MgB2C2 (space group Pnnm) by LDA (remark: doubtful: it includes the strain energy of another functional's geometry) => E_f -0.16 eV per atom
Pb₅Be₂S₄Se₃ (space group R3m, no. 160) by BEEF-vdW (remark: doubtful: it includes the strain energy of another functional's geometry) => E_f -0.40 eV per atom
Sn₃ZrTe₅Se₃ (space group P1, no. 1) by rVV10 => E_f -0.36 eV per atom
InAgNi₄ (space group Cmmm, no. 65) by MACE-MPA-0 (machine-learned potential) => E_f 0.07 eV per atom
Al₄Li₄SiGe₃ (space group P4̄3m, no. 215) by PET-OMAD-S (machine-learned potential) => E_f -0.27 eV per atom
Zr₅Ta₂ (space group I4/mmm, no. 139) by rev-vdW-DF2 (remark: doubtful: it includes the strain energy of another functional's geometry) => E_f 0.06 eV per atom
Cs2TaOI4Br (space group I4mm) by LDA (remark: doubtful: it includes the strain energy of another functional's geometry) => E_f -1.63 eV per atom
Ta₄CN₃ (space group Pmm2, no. 25) by MACE-MPA-0 (machine-learned potential) => E_f -0.90 eV per atom
ordered Sn₀.₂Ge₀.₈ (space group R3m, no. 160) by PET-OMat-S (machine-learned potential) => E_f 0.04 eV per atom
SnSr₃Li₄GeN₆ (space group Cm, no. 8) by BEEF-vdW => E_f -0.53 eV per atom
VTi₂C (space group P6₃/mmc, no. 194) by r²SCAN => E_f -0.40 eV per atom
BiAg₃K₃P (space group R3m, no. 160) by SevenNet-0 (machine-learned potential) => E_f -0.29 eV per atom
KNa₂PO₄ (space group I4̄2m, no. 121) by RPA@r²SCAN => E_f -2.42 eV per atom
ordered Hf₀.₅Zr₀.₅Cu (space group P4mm, no. 99) by LDA => E_f -0.14 eV per atom
InCdSc₂ (space group Fm3̄m, no. 225) by r²SCAN+SOC => E_f -0.47 eV per atom
Zn₂Rb₂H₄ClF (space group I4/mmm, no. 139) by HSE (remark: doubtful: it includes the strain energy of another functional's geometry) => E_f -0.61 eV per atom